First-principles data

formula; space group; method; modulus of rigidity (G) [GPa]; E-modulus [GPa]
NaPt2AlO6; Cmcm; r²SCAN+rVV10; 38; 96
CrIr₃; P6₃/mmc, No. 194; r2SCAN meta-GGA; 175; 443